Calculated properties

Q: What does HSE06+D3 give for HfAu (space group P4/nmm)?
A: The ΔEf is -0.59 eV atom⁻¹.

Q: What does r2SCANh give for scheelite-type potassium periodate?
A: The ΔEf is -0.72 eV atom⁻¹.
Experiment gives it a formation enthalpy of -467.2 kJ/mol (298 K).